First-principles data

formula & symmetry & system & theory & result \\
\hline
Al2BiSbTe4 & P2/m & at 2 GPa & DFT (LDA) & density of states N(E) averaged over approximately EF ± 0.2 eV 0.435 states/eV per atom \\
lanthanum cobalt aluminum boride LaCo2Al2B & P4/mmm & - & AM05 & density of states N(E) averaged over approximately EF ± 0.2 eV 0.625 states/eV per atom; spin polarization ratio near the Fermi energy 8.02 %; largest single-site spin moment (m_max) 0.568 μ_B \\